rev-vdW-DF2 run on the reaction Rh(Me-amd)(CO)2* → Rh(CO)2* + Me-amd* on Rh(111) precovered with 10.2 O per nm², 1.57 nm² cell, Me-amd: N,N'-dimethylacetamidinate (remark: DFT didn't follow the whole path) finished: Rh-N bond length in the transition state (breaking bond) = 3.20 Å, magnitude of the TS imaginary frequency with the slab atoms held fixed = 167 cm⁻¹, net atomic Bader charges summed over the adsorbate in the transition state = 0.03 e, change in forward activation energy on including zero-point energy = -0.02 eV